Calculated properties

Calculations on a near-interface H_i at the GaN(0001)/HfO2 interface (in GaN, 5.1 Å from interface 2 on its N face (000-1) facing HfO2, relaxed with 1 N bond(s) at charge +1 and 3 Ga bond(s) at charge -1) with HSE (remark: one site in one model; a metastable level; this method missed its lab check) yield a thermodynamic charge-state transition energy (0/-1) from the valence band top of GaN of 1.82 eV, a (0/-1) charge transition level below the CBM of GaN of 1.39 eV, a trap energy E_T − E_V for the 0/-1 transition, with respect to the a-HfO2 valence band of 2.45 eV and an E_C − E_t (0/-1, a-HfO2) of 3.10 eV.
With TASK, we obtain for H_i near the Si3N4/GaN interface, both polar faces of GaN (in GaN, 4.9 Å from interface 2 on its N face (000-1) facing Si3N4, relaxed with 1 N bond(s) at charge +1 and 3 Ga bond(s) at charge -1) (remark: one site in one model; one charge is only metastable; the same calculation in HSE06 missed its lab check) a thermodynamic charge-state transition energy (+1/0) from the valence band top of GaN of 4.04 eV.
Calculations on N on O's site near the interface of SiO2 on the polar faces of GaN (1.3 Å into the amorphous SiO2 from interface 1, the Ga face, (0001), of GaN against SiO2, at a site bonded to 1 Ga + 1 Si) with r²SCAN (remark: one site in one model; a metastable level in HSE06; the same calculation in HSE06 missed its lab check) yield a thermodynamic charge-state transition energy (+1/0) from the valence band top of GaN of 0.42 eV.